Simulation summary

The (001) surface plane of ZrNbO4F in No. 9 was studied in r2SCAN meta-GGA, where its surface energy σ equals 0.9 J/m^2.

The (221) surface plane of Gd3AlO in No. 221 was studied in r²SCAN+rVV10, where its surface energy σ equals 1.4 J/m^2.